β-SiC, vacancy–B complex (VSi–BSi), 3C polytype, charge -1, spin 1, about Cs symmetry, nucleus: Si with 4 C at 1.84 to 1.90 Å, 1.84 Å from the atom with the most spin; r²SCAN on HSE06 geometries (remark: the ground state is unsure; may be spin-contaminated; the isotropic part lacks core polarization); ²⁹Si isotropic hyperfine coupling constant 15.0 MHz; ²⁹Si dipolar hyperfine coupling T (A∥ = a_iso + 2T) 0.18 MHz
c-Si, Co–In complex (Co_i–In_Si), charge 0, spin 1, about C3v symmetry, nucleus: Si with 4 Si at 2.35 to 2.36 Å, 4.52 Å from the atom with the most spin, mean of 3 alike; r²SCAN on HSE06 geometries (remark: the isotropic part lacks core polarization); ²⁹Si isotropic hyperfine coupling constant -4.43 MHz; ²⁹Si dipolar hyperfine coupling T (A∥ = a_iso + 2T) -0.58 MHz